Relaxed structures from a DFT study of NO on S's site in free-standing monolayer 1T-SnS2

They can include metastable forms and reference structures, such as a clean host or a free molecule. Learned potentials proposed many of the starting structures, and made any amorphous part.

A slab (NOS71Sn36, charge -1), relaxed in HSE06:
109
Lattice="21.9573 0 0 -10.9787 19.0156 0 0 0 19" pbc="T T F"
S 0 4.927 7.616
S 1.88 0.852 8.227
S 20.079 0.852 8.226
S 3.596 4.192 8.218
S 18.362 4.193 8.217
S -1.943 7.636 8.215
S 1.944 7.636 8.215
S 7.31 4.214 8.338
S 14.647 4.214 8.338
S 5.506 7.42 8.332
S 16.452 7.42 8.332
S 5.49 1.01 8.354
S 9.149 1.041 8.415
S 12.809 1.041 8.415
S 16.467 1.01 8.354
N 0.001 3.508 8.433
S 10.979 4.213 8.388
S 9.153 7.394 8.394
S 12.804 7.394 8.394
S 7.323 10.57 8.447
S 14.635 10.57 8.447
S -3.699 10.667 8.417
S 0 10.672 8.397
S 3.699 10.667 8.417
S -7.306 16.819 8.428
S 7.306 16.819 8.428
S 10.979 16.804 8.406
S 10.979 10.552 8.453
S -5.499 13.741 8.482
S 5.5 13.741 8.483
S 9.148 13.695 8.476
S 12.81 13.695 8.476
S -1.841 13.776 8.479
S 1.842 13.776 8.479
S -3.664 16.894 8.463
S 0 16.911 8.471
S 3.665 16.894 8.463
Sn 0 6.476 9.524
Sn -1.655 2.997 9.613
Sn 1.655 2.996 9.616
Sn 0 0.002 9.742
Sn 5.384 3.173 9.712
Sn 16.573 3.173 9.712
Sn -3.587 6.314 9.653
Sn 3.588 6.314 9.653
Sn 9.118 3.169 9.827
Sn 12.84 3.169 9.827
Sn 7.282 6.32 9.792
Sn 10.979 6.32 9.834
Sn 14.675 6.32 9.792
Sn -1.854 9.561 9.805
Sn 1.854 9.561 9.806
Sn -7.348 18.978 9.794
Sn 7.349 18.978 9.793
Sn 7.294 0.015 9.866
Sn 10.979 0.017 9.891
Sn 14.663 0.015 9.866
Sn -5.472 9.492 9.855
Sn 5.472 9.492 9.855
Sn 9.141 9.481 9.881
Sn 12.816 9.481 9.881
Sn 10.979 12.649 9.926
Sn -3.675 12.698 9.928
Sn 0 12.708 9.902
Sn 3.675 12.698 9.928
Sn 7.321 12.662 9.932
Sn 14.636 12.662 9.932
Sn -5.504 15.843 9.924
Sn 5.504 15.843 9.924
Sn 9.163 15.829 9.901
Sn 12.795 15.829 9.901
Sn -1.837 15.87 9.927
Sn 1.837 15.87 9.928
O 0 1.914 10.54
S -1.713 5.224 10.969
S 1.713 5.225 10.97
S 3.505 2.117 11.155
S 7.234 2.148 11.246
S 14.723 2.147 11.246
S 18.453 2.117 11.154
S 5.401 5.265 11.17
S 16.556 5.265 11.17
S -3.64 8.4 11.232
S 0 8.415 11.16
S 3.64 8.4 11.232
S 10.979 2.14 11.295
S 9.119 5.272 11.266
S 12.839 5.272 11.266
S 7.299 8.407 11.293
S 10.979 8.41 11.316
S 14.659 8.407 11.293
S -1.828 11.618 11.339
S 1.829 11.618 11.339
S -9.19 17.987 11.276
S -5.527 17.988 11.316
S -1.846 17.996 11.347
S 1.847 17.996 11.347
S 5.528 17.988 11.316
S 9.19 17.987 11.275
S -5.493 11.593 11.362
S 5.494 11.593 11.363
S 9.149 11.577 11.366
S 12.808 11.578 11.366
S -7.338 14.786 11.377
S -3.669 14.806 11.384
S 0 14.811 11.376
S 3.67 14.806 11.384
S 7.339 14.786 11.377
S 10.979 14.765 11.369

A slab (NOS71Sn36, charge -2, net moment 1 μB), relaxed in r2SCAN+rVV10:
109
Lattice="21.931 0 0 -10.9655 18.9928 0 0 0 19" pbc="T T F"
S 0.134 4.202 7.623
S 1.944 0.975 7.654
S 5.574 1.026 7.822
S 20.071 1.053 7.76
S 3.748 4.203 7.772
S -7.27 16.831 7.834
S 10.979 16.879 7.817
S 9.192 1.029 7.927
S 7.359 4.22 7.876
S 10.997 4.225 7.949
S 1.829 7.384 7.906
S 5.493 7.385 7.903
S 9.142 7.397 7.932
S -5.462 13.681 7.945
S 9.121 13.722 7.932
S 12.793 13.714 7.91
S -3.596 16.855 7.917
S 7.293 16.918 7.94
S 12.823 1.057 7.984
S 16.448 1.102 7.989
S 14.624 4.238 8.01
S 12.779 7.393 7.98
S -3.661 10.537 8.031
S -0.025 10.513 8.041
S 3.618 10.544 7.994
S 7.302 10.573 7.957
S 10.943 10.569 7.951
S 14.616 10.566 7.984
S -1.806 13.684 7.995
S 1.827 13.683 8.008
S 5.474 13.724 7.986
S 0.026 16.87 7.975
S 3.678 16.901 7.992
S 18.282 4.314 8.062
S -1.905 7.335 8.1
S 16.431 7.399 8.073
Sn 1.816 3.076 9.127
Sn 0.058 0.099 9.162
Sn -1.605 3.13 9.216
Sn -7.265 18.973 9.226
Sn 5.495 3.148 9.284
Sn 0.045 6.185 9.302
Sn 3.669 6.263 9.317
Sn -9.139 15.868 9.316
Sn 18.322 0.069 9.39
Sn 9.154 3.16 9.385
Sn 12.816 3.176 9.449
Sn 7.31 6.316 9.367
Sn 10.942 6.333 9.418
Sn 5.466 9.479 9.42
Sn 9.119 9.508 9.415
Sn 12.766 9.519 9.447
Sn -7.326 12.695 9.412
Sn 7.309 12.681 9.427
Sn 10.954 12.692 9.396
Sn -5.461 15.815 9.368
Sn -1.803 15.808 9.432
Sn 5.505 15.851 9.445
Sn 9.162 15.886 9.36
Sn -3.622 18.977 9.356
Sn 0.031 18.987 9.433
Sn 14.656 0.022 9.46
Sn 16.511 3.215 9.498
Sn 14.564 6.34 9.49
Sn -1.848 9.437 9.545
Sn 1.801 9.424 9.475
Sn 16.411 9.538 9.504
Sn -3.651 12.642 9.46
Sn 0.004 12.624 9.484
Sn 3.654 12.641 9.467
Sn 1.849 15.819 9.464
Sn 18.166 6.372 9.619
O 0.133 2.042 9.952
N -1.115 4.792 10.428
S 3.611 2.066 10.678
S 1.921 5.107 10.716
S -9.145 18.033 10.701
S 7.284 2.09 10.809
S 18.474 2.163 10.837
S 5.502 5.232 10.795
S -7.343 14.832 10.832
S 10.99 14.827 10.826
S -5.482 17.955 10.787
S 9.267 18.064 10.761
S 10.973 2.104 10.891
S 14.646 2.108 10.93
S 9.114 5.278 10.861
S 12.711 5.291 10.923
S 0.004 8.279 10.911
S 3.66 8.348 10.867
S 7.308 8.415 10.867
S 10.919 8.447 10.892
S 14.556 8.476 10.947
S 1.833 11.561 10.94
S 5.5 11.608 10.907
S 9.135 11.631 10.88
S -5.54 11.682 10.926
S 12.767 11.667 10.885
S -3.647 14.776 10.889
S 0.003 14.757 10.926
S 3.691 14.766 10.925
S 7.348 14.809 10.879
S -1.823 17.937 10.873
S 1.852 17.951 10.918
S 5.544 17.972 10.897
S 16.255 5.279 11.017
S -3.761 8.582 11.031
S -1.823 11.608 10.959
S -2.29 5.428 11.377

A slab (NOS71Sn36, net moment 1 μB), relaxed in r2SCAN+rVV10:
109
Lattice="21.931 0 0 -10.9655 18.9928 0 0 0 19" pbc="T T F"
S 0 4.197 7.425
S 1.837 1.109 8.507
S 20.094 1.109 8.513
S 5.482 1.065 8.584
S 9.137 1.053 8.609
S 12.799 1.053 8.616
S 16.451 1.067 8.597
S 3.569 4.21 8.606
S 7.284 4.213 8.596
S 10.968 4.214 8.605
S 14.65 4.214 8.609
S 18.359 4.211 8.617
S -1.822 7.344 8.61
S 1.82 7.343 8.605
S 5.465 7.371 8.604
S 9.136 7.381 8.597
S 12.799 7.381 8.603
S 16.466 7.37 8.615
S -3.649 10.535 8.611
S -0.001 10.535 8.607
S 3.649 10.536 8.607
S 7.307 10.549 8.602
S 10.967 10.55 8.599
S 14.626 10.547 8.607
S -5.482 13.715 8.604
S -1.826 13.711 8.612
S 1.827 13.712 8.613
S 5.483 13.717 8.606
S 9.139 13.724 8.591
S 12.793 13.722 8.59
S -7.314 16.891 8.573
S -3.654 16.884 8.603
S 0.002 16.882 8.616
S 3.657 16.886 8.611
S 7.315 16.893 8.581
S 10.965 16.903 8.552
N -0.002 4.302 9.055
Sn 3.638 0.015 10.018
Sn 18.295 0.016 10.029
Sn 0.001 0.102 9.959
Sn -9.156 15.859 10.032
Sn 9.157 15.859 10.035
Sn 7.301 0.003 10.069
Sn 10.966 0.001 10.082
Sn 14.631 0.003 10.08
Sn -1.712 3.122 10.097
Sn 1.715 3.121 10.093
Sn 5.432 3.165 10.052
Sn 9.124 3.164 10.065
Sn 12.808 3.164 10.073
Sn 16.5 3.166 10.066
Sn -3.629 6.3 10.083
Sn 0 6.287 10.1
Sn 3.63 6.299 10.073
Sn 7.299 6.324 10.055
Sn 10.966 6.327 10.061
Sn 14.633 6.325 10.067
Sn -1.821 9.469 10.07
Sn 1.822 9.468 10.066
Sn 5.479 9.483 10.066
Sn 9.137 9.494 10.061
Sn 12.795 9.495 10.065
Sn 16.453 9.483 10.074
Sn -7.315 12.668 10.064
Sn -3.654 12.654 10.075
Sn 0 12.65 10.078
Sn 3.655 12.653 10.074
Sn 7.316 12.668 10.063
Sn 10.966 12.67 10.054
Sn -5.489 15.833 10.059
Sn -1.829 15.825 10.078
Sn 1.831 15.825 10.081
Sn 5.49 15.833 10.067
O 0.003 2.08 10.827
S 3.572 2.092 11.517
S 7.273 2.114 11.523
S 10.964 2.115 11.536
S 14.657 2.114 11.535
S 18.364 2.093 11.527
S 5.466 5.26 11.526
S 9.129 5.273 11.525
S 12.799 5.274 11.532
S 16.466 5.261 11.539
S -3.642 8.418 11.542
S 0.002 8.41 11.541
S 3.644 8.415 11.534
S 7.308 8.433 11.528
S 10.965 8.439 11.528
S 14.622 8.436 11.537
S -5.487 11.606 11.534
S -1.826 11.589 11.536
S 1.827 11.588 11.535
S 5.488 11.602 11.531
S 9.142 11.612 11.525
S 12.79 11.614 11.527
S -7.332 14.802 11.514
S -3.664 14.772 11.533
S 0 14.766 11.542
S 3.664 14.77 11.537
S 7.334 14.8 11.518
S 10.967 14.798 11.51
S -5.509 17.948 11.511
S -1.836 17.939 11.539
S 1.834 17.939 11.544
S 5.511 17.948 11.522
S -9.188 18.02 11.468
S 9.193 18.02 11.473
S -1.802 5.193 11.575
S 1.806 5.19 11.57

A slab (NOS71Sn36, net moment 1 μB), relaxed in HSE06:
109
Lattice="21.9573 0 0 -10.9787 19.0156 0 0 0 19" pbc="T T F"
S 0.004 4.217 7.431
S 1.84 1.11 8.536
S 20.117 1.11 8.54
S 5.488 1.068 8.619
S 9.147 1.055 8.644
S 12.814 1.055 8.649
S 16.471 1.069 8.628
S 3.579 4.218 8.638
S 7.293 4.22 8.634
S 10.98 4.219 8.64
S 14.665 4.22 8.64
S 18.375 4.219 8.643
S -1.825 7.355 8.643
S 1.824 7.353 8.641
S 5.473 7.382 8.643
S 9.145 7.391 8.633
S 12.813 7.391 8.635
S 16.483 7.382 8.646
S -3.653 10.549 8.647
S 0 10.547 8.647
S 3.652 10.549 8.648
S 7.314 10.562 8.639
S 10.979 10.563 8.631
S 14.644 10.561 8.638
S -5.487 13.733 8.637
S -1.827 13.727 8.649
S 5.488 13.734 8.643
S 9.148 13.741 8.624
S 12.809 13.74 8.621
S -7.323 16.914 8.606
S -3.658 16.905 8.638
S 3.661 16.906 8.646
S 7.323 16.915 8.614
S 10.978 16.926 8.582
S 1.829 13.728 8.652
S 0.002 16.902 8.652
N -0.005 4.313 9.067
Sn 3.642 0.018 10.035
Sn 18.317 0.02 10.044
Sn 0.001 0.107 9.972
Sn -9.167 15.88 10.046
Sn 9.169 15.881 10.05
Sn 7.309 0.004 10.089
Sn 10.979 0.001 10.101
Sn 14.649 0.004 10.097
Sn -1.707 3.133 10.095
Sn 1.711 3.132 10.094
Sn 5.437 3.169 10.073
Sn 9.134 3.169 10.086
Sn 12.823 3.169 10.09
Sn 16.521 3.171 10.08
Sn -3.635 6.307 10.096
Sn 0 6.285 10.104
Sn 3.635 6.306 10.093
Sn 7.308 6.332 10.077
Sn 10.979 6.335 10.079
Sn 14.649 6.333 10.082
Sn -1.823 9.479 10.092
Sn 1.822 9.478 10.092
Sn 5.485 9.495 10.09
Sn 9.147 9.507 10.08
Sn 12.81 9.507 10.08
Sn 16.473 9.495 10.091
Sn -7.324 12.685 10.079
Sn -3.658 12.669 10.094
Sn 0 12.665 10.101
Sn 3.658 12.669 10.098
Sn 7.325 12.685 10.083
Sn 10.979 12.687 10.068
Sn -1.832 15.844 10.098
Sn 1.832 15.845 10.102
Sn -5.496 15.854 10.078
Sn 5.497 15.854 10.086
O 0.003 2.091 10.82
S 3.57 2.098 11.513
S 7.281 2.117 11.528
S 10.978 2.118 11.539
S 14.676 2.118 11.535
S 18.392 2.1 11.519
S 5.471 5.265 11.532
S 9.141 5.28 11.529
S 12.815 5.281 11.533
S 16.486 5.268 11.538
S -3.648 8.426 11.544
S 0 8.411 11.542
S 3.648 8.423 11.542
S 7.317 8.444 11.534
S 14.639 8.446 11.536
S 10.978 8.45 11.529
S -5.495 11.62 11.536
S -1.829 11.603 11.542
S 1.829 11.602 11.543
S 5.495 11.618 11.538
S 9.154 11.629 11.527
S 12.805 11.63 11.526
S -7.342 14.822 11.514
S -3.669 14.791 11.537
S -0.001 14.786 11.547
S 3.669 14.79 11.542
S 7.344 14.821 11.52
S 10.98 14.819 11.509
S -9.2 18.045 11.467
S -5.517 17.972 11.514
S -1.838 17.962 11.543
S 1.836 17.962 11.547
S 5.518 17.972 11.523
S 9.205 18.046 11.471
S -1.803 5.198 11.569
S 1.804 5.194 11.567

A slab (NOS71Sn36, charge +2, net moment 1 μB), relaxed in HSE06:
109
Lattice="21.9573 0 0 -10.9787 19.0156 0 0 0 19" pbc="T T F"
S 3.779 4.293 7.145
S 18.166 4.301 7.116
S 10.979 16.791 7.188
S 1.758 1.086 7.348
S 5.476 1.062 7.31
S 9.146 1.06 7.329
S 12.807 1.06 7.325
S 16.475 1.062 7.295
S 20.197 1.075 7.319
S 0.008 4.169 7.278
S 7.353 4.235 7.286
S 10.977 4.231 7.312
S 14.599 4.236 7.279
S -1.832 7.395 7.277
S 1.832 7.395 7.28
S 5.514 7.425 7.279
S 9.158 7.404 7.302
S 12.796 7.405 7.3
S 16.44 7.428 7.274
S -3.662 10.571 7.317
S -0.001 10.568 7.317
S 3.66 10.571 7.316
S 7.322 10.568 7.309
S 10.978 10.559 7.305
S 14.634 10.569 7.31
S -5.492 13.741 7.328
S -1.831 13.741 7.334
S 1.828 13.74 7.332
S 5.489 13.739 7.323
S 9.139 13.707 7.292
S 12.817 13.708 7.294
S -7.329 16.915 7.315
S -3.667 16.91 7.334
S -0.002 16.907 7.337
S 3.663 16.909 7.328
S 7.327 16.911 7.305
Sn 2.039 3.301 8.504
Sn 19.911 3.301 8.45
Sn 10.975 18.78 8.581
Sn 5.561 3.182 8.721
Sn 16.394 3.18 8.707
Sn -0.001 6.375 8.721
Sn 3.701 6.403 8.707
Sn 7.341 6.356 8.743
Sn 14.614 6.356 8.738
Sn 18.255 6.402 8.698
Sn 9.119 15.783 8.731
Sn 12.836 15.782 8.735
Sn 10.977 -0.001 8.784
Sn 9.167 3.176 8.769
Sn 12.788 3.175 8.766
Sn 10.978 6.346 8.764
Sn -5.501 9.527 8.76
Sn -1.832 9.531 8.759
Sn 1.83 9.531 8.759
Sn 5.499 9.528 8.761
Sn 9.151 9.51 8.765
Sn 12.805 9.509 8.765
Sn -7.312 12.663 8.77
Sn -3.656 12.684 8.78
Sn -0.001 12.688 8.784
Sn 3.654 12.684 8.778
Sn 7.31 12.663 8.767
Sn 10.978 12.654 8.753
Sn -5.476 15.84 8.78
Sn -1.826 15.848 8.791
Sn 1.823 15.847 8.789
Sn 5.474 15.84 8.774
Sn -7.293 19.004 8.77
Sn -3.644 19.012 8.78
Sn 3.642 19.011 8.772
Sn 7.291 19.004 8.752
S 3.586 2.161 10.134
S 18.383 2.165 10.105
S -1.823 5.194 10.09
S 1.825 5.215 10.11
S 7.303 2.121 10.218
S 10.98 2.118 10.231
S 14.657 2.121 10.21
S 5.466 5.278 10.161
S 9.141 5.287 10.213
S 12.818 5.286 10.21
S 16.494 5.274 10.15
S -3.651 8.435 10.2
S -0.002 8.428 10.201
S 3.65 8.441 10.203
S 7.312 8.449 10.21
S 14.645 8.446 10.208
S 10.978 8.454 10.217
S -5.487 11.62 10.228
S -1.829 11.615 10.229
S 1.827 11.616 10.228
S 5.486 11.622 10.226
S 9.149 11.628 10.215
S 12.806 11.627 10.216
S -7.325 14.799 10.223
S -3.663 14.795 10.239
S 0 14.792 10.243
S 3.662 14.796 10.235
S 7.322 14.801 10.218
S 10.977 14.808 10.179
S -9.2 17.985 10.162
S -5.505 17.974 10.232
S -1.834 17.965 10.24
S 1.835 17.966 10.237
S 5.505 17.977 10.221
S 9.193 17.987 10.155
N 0.123 1.938 10.761
O 0.043 1.848 11.884

A slab (NOS71Sn36, charge +1, net moment 2 μB), relaxed in HSE06:
109
Lattice="21.9573 0 0 -10.9787 19.0156 0 0 0 19" pbc="T T F"
S 20.09 0.961 7.397
S -0.008 4.274 7.441
S 1.894 1.019 7.477
S 18.315 4.234 7.521
S 16.471 1.055 7.632
S 3.658 4.222 7.609
S -1.822 7.397 7.571
S 1.866 7.412 7.597
S 16.422 7.424 7.571
S -7.295 16.878 7.643
S 7.312 16.864 7.629
S 10.99 16.876 7.581
S 5.52 1.052 7.658
S 9.166 1.053 7.722
S 12.821 1.053 7.714
S 7.323 4.22 7.697
S 10.984 4.219 7.712
S 14.644 4.224 7.654
S 5.497 7.388 7.682
S 9.148 7.387 7.703
S 12.795 7.393 7.673
S -3.652 10.566 7.671
S 0.012 10.563 7.686
S 3.67 10.562 7.702
S 7.32 10.555 7.704
S 10.975 10.556 7.687
S 14.633 10.57 7.671
S -5.477 13.725 7.696
S -1.815 13.73 7.719
S 1.841 13.729 7.728
S 5.491 13.72 7.709
S 9.151 13.715 7.671
S 12.814 13.722 7.668
S -3.639 16.897 7.71
S 0.015 16.901 7.733
S 3.668 16.897 7.711
Sn -1.731 3.04 8.76
Sn 0.02 0.073 8.907
Sn 1.751 3.09 8.933
Sn 0.027 6.341 8.93
Sn 18.259 6.355 8.889
Sn 16.511 3.168 9.048
Sn 7.341 18.995 9.012
Sn 5.461 3.158 9.103
Sn 12.825 3.166 9.148
Sn 3.652 6.301 9.078
Sn 7.314 6.327 9.144
Sn 10.978 6.333 9.148
Sn 14.634 6.337 9.084
Sn -5.494 9.515 9.095
Sn -1.824 9.517 9.106
Sn 1.84 9.499 9.123
Sn 5.493 9.491 9.148
Sn 9.15 9.501 9.149
Sn 12.806 9.508 9.125
Sn -7.322 12.684 9.133
Sn 7.331 12.675 9.149
Sn 10.983 12.678 9.124
Sn -5.483 15.844 9.141
Sn 5.505 15.84 9.143
Sn -9.156 15.863 9.078
Sn 9.177 15.859 9.071
Sn -7.308 19.003 9.05
Sn 3.677 19.014 9.147
Sn 10.99 -0.002 9.182
Sn 9.146 3.164 9.165
Sn -3.654 12.68 9.152
Sn 0.009 12.677 9.169
Sn 3.671 12.67 9.171
Sn -1.82 15.846 9.178
Sn 1.843 15.845 9.181
Sn -3.652 19.011 9.156
O -0.023 2.114 9.639
N -1.75 5.213 10.051
S 18.513 2.182 10.397
S 1.679 5.163 10.435
S 9.22 18.074 10.441
S 3.531 2.105 10.478
S 16.59 5.281 10.471
S -3.624 8.346 10.485
S -0.03 8.348 10.507
S 14.671 8.428 10.55
S 10.986 14.823 10.548
S -9.206 18.057 10.461
S 7.278 2.113 10.592
S 11 2.119 10.616
S 14.728 2.134 10.564
S 5.434 5.254 10.567
S 9.145 5.277 10.607
S 12.856 5.282 10.582
S 3.622 8.386 10.565
S 7.311 8.433 10.601
S 10.993 8.445 10.594
S -5.481 11.594 10.58
S -1.829 11.587 10.595
S 1.825 11.582 10.607
S 5.496 11.605 10.608
S 9.161 11.623 10.594
S 12.815 11.619 10.581
S -7.339 14.815 10.569
S -3.663 14.783 10.61
S 0.009 14.781 10.628
S 3.684 14.792 10.618
S 7.361 14.825 10.572
S -5.517 17.97 10.569
S -1.828 17.961 10.624
S 1.861 17.969 10.622
S 5.558 18.001 10.553
S -1.776 5.16 11.603

A slab (NOS71Sn36, charge +1), relaxed in HSE06:
109
Lattice="21.9573 0 0 -10.9787 19.0156 0 0 0 19" pbc="T T F"
S 0.65 5.12 7.495
S 20.141 1.113 8.217
S 1.59 6.845 8.199
S 1.862 1.079 8.289
S 16.472 1.087 8.335
S 3.658 4.078 8.347
S 5.452 7.38 8.306
S 7.308 10.575 8.334
S 9.16 13.737 8.346
S 7.332 16.919 8.317
S 10.997 16.913 8.311
S 5.513 1.026 8.4
S 9.15 1.045 8.42
S 12.813 1.064 8.399
S 7.311 4.192 8.374
S 10.998 4.223 8.392
S 14.69 4.246 8.405
S 18.407 4.295 8.402
S 9.153 7.392 8.352
S 12.835 7.4 8.412
S 10.996 10.562 8.379
S 5.482 13.745 8.371
S 12.831 13.73 8.394
S -7.3 16.891 8.388
S -3.646 16.881 8.442
S -0.002 16.895 8.443
S 3.651 16.908 8.388
S 16.523 7.403 8.495
S -3.608 10.526 8.541
S 3.549 10.563 8.472
S 14.676 10.557 8.46
S -5.464 13.711 8.464
S -1.819 13.701 8.494
S 1.806 13.717 8.483
S 0.05 10.494 8.603
S -1.747 7.325 8.654
N 0.171 4.38 8.931
Sn 18.322 0.031 9.733
Sn 0.004 0.101 9.685
Sn -1.677 3.154 9.721
Sn 3.66 6.186 9.694
Sn 14.658 0.02 9.826
Sn 1.73 3.116 9.842
Sn 5.474 3.128 9.849
Sn 9.153 3.17 9.841
Sn 12.837 3.175 9.845
Sn 16.536 3.166 9.821
Sn 7.318 6.322 9.771
Sn 10.984 6.336 9.83
Sn 5.486 9.501 9.751
Sn 9.145 9.508 9.794
Sn 7.337 12.694 9.798
Sn 10.982 12.687 9.815
Sn -9.164 15.874 9.81
Sn 5.516 15.886 9.808
Sn 9.179 15.883 9.765
Sn -7.325 19.011 9.812
Sn 10.987 0.014 9.873
Sn 14.651 6.336 9.879
Sn 12.808 9.508 9.865
Sn 3.701 12.741 9.877
Sn 14.631 12.683 9.89
Sn -5.493 15.846 9.889
Sn -1.833 15.862 9.914
Sn 1.841 15.879 9.889
Sn -3.658 19.007 9.882
Sn 18.308 6.31 9.975
Sn -1.835 9.476 10.044
Sn 16.468 9.498 9.958
Sn -3.663 12.672 9.955
Sn -0.019 12.73 9.981
Sn -0.026 6.23 10.249
Sn 1.824 9.738 10.183
O -0.02 2.119 10.512
S 18.425 2.103 11.194
S 5.471 5.295 11.231
S 3.597 8.333 11.16
S 7.276 8.442 11.218
S 7.348 14.828 11.235
S -9.213 18.047 11.218
S 5.54 17.995 11.238
S 9.2 18.063 11.171
S 3.565 2.085 11.281
S 7.3 2.122 11.309
S 10.991 2.131 11.302
S 14.694 2.119 11.277
S 16.482 5.234 11.342
S 9.132 5.294 11.265
S 12.812 5.278 11.301
S 10.95 8.449 11.278
S 5.499 11.602 11.257
S 9.136 11.62 11.251
S 12.784 11.627 11.309
S -7.353 14.822 11.311
S 3.705 14.837 11.31
S 10.966 14.819 11.252
S -5.512 17.969 11.312
S -1.824 17.981 11.341
S 1.859 17.99 11.313
S 1.942 5.202 11.391
S 14.619 8.435 11.355
S -5.501 11.623 11.385
S -1.809 11.627 11.434
S -3.66 14.801 11.367
S 0.01 14.84 11.382
S -1.827 5.065 11.458
S -3.66 8.412 11.458
S 0.064 8.44 11.495
S 1.868 11.774 11.505

A slab (NOS71Sn36, net moment 1 μB), relaxed in HSE06:
109
Lattice="21.9573 0 0 -10.9787 19.0156 0 0 0 19" pbc="T T F"
S 1.938 0.981 7.646
S 0.082 4.202 7.645
S 20.101 1.017 7.727
S 5.57 1.035 7.814
S 3.721 4.21 7.773
S -7.271 16.858 7.813
S 10.988 16.88 7.789
S 9.208 1.045 7.912
S 7.363 4.218 7.866
S 11.012 4.22 7.923
S 1.822 7.392 7.881
S 5.486 7.393 7.886
S 9.145 7.397 7.896
S 12.791 7.405 7.915
S 16.423 7.436 7.943
S 7.299 10.565 7.92
S 10.962 10.569 7.896
S 14.621 10.588 7.905
S -5.463 13.723 7.901
S 9.135 13.736 7.891
S 12.807 13.732 7.862
S -3.605 16.881 7.898
S 7.313 16.909 7.905
S 12.853 1.06 7.963
S 16.491 1.099 7.955
S 14.675 4.235 7.967
S 18.355 4.322 8.046
S -1.905 7.363 8.04
S -0.016 10.534 7.997
S 3.632 10.548 7.964
S -3.645 10.567 7.963
S -1.799 13.717 7.962
S 1.838 13.718 7.984
S 5.478 13.731 7.954
S 0.042 16.894 7.96
S 3.681 16.911 7.97
Sn 0.064 0.063 9.128
Sn 1.815 3.066 9.104
Sn -1.6 3.051 9.186
Sn -7.275 18.993 9.202
Sn 18.345 0.024 9.339
Sn 5.496 3.149 9.261
Sn 9.167 3.165 9.349
Sn 0.038 6.223 9.254
Sn 3.659 6.272 9.292
Sn 7.313 6.322 9.327
Sn -7.335 12.716 9.34
Sn 10.969 12.696 9.33
Sn -5.467 15.843 9.323
Sn -9.147 15.874 9.269
Sn 9.176 15.88 9.309
Sn -3.625 19.006 9.327
Sn 11.014 0.001 9.4
Sn 14.681 0.016 9.42
Sn 12.843 3.179 9.398
Sn 16.55 3.201 9.427
Sn 10.959 6.34 9.358
Sn 14.586 6.358 9.39
Sn 18.161 6.457 9.447
Sn 1.808 9.453 9.423
Sn 5.473 9.485 9.372
Sn 9.131 9.511 9.352
Sn 12.781 9.529 9.358
Sn 16.422 9.579 9.386
Sn -3.654 12.68 9.393
Sn 0.009 12.661 9.438
Sn 3.662 12.657 9.422
Sn 7.32 12.683 9.372
Sn -1.803 15.841 9.394
Sn 1.856 15.845 9.427
Sn 5.512 15.853 9.4
Sn -1.841 9.496 9.466
O 0.118 2.027 9.913
N -1.23 4.836 10.364
S 3.599 2.073 10.641
S 1.848 5.107 10.673
S 5.486 5.236 10.749
S -9.155 18.038 10.652
S -5.492 17.967 10.738
S 9.271 18.049 10.7
S 7.302 2.106 10.763
S 10.994 2.123 10.832
S 18.51 2.141 10.766
S 9.133 5.278 10.798
S 12.773 5.3 10.839
S -0.029 8.308 10.831
S 3.648 8.364 10.806
S 7.308 8.429 10.8
S 10.954 8.462 10.805
S 14.591 8.49 10.824
S 5.5 11.6 10.84
S 9.152 11.631 10.801
S -5.535 11.685 10.829
S 12.789 11.655 10.791
S -7.34 14.843 10.762
S -3.662 14.801 10.822
S 7.367 14.819 10.81
S 10.997 14.829 10.754
S -1.82 17.965 10.824
S 5.556 17.984 10.836
S 14.7 2.133 10.861
S 16.378 5.316 10.889
S -3.763 8.568 10.888
S -1.835 11.623 10.883
S 1.828 11.577 10.876
S 0.013 14.791 10.869
S 3.686 14.786 10.865
S 1.861 17.97 10.865
S -2.378 5.34 11.355
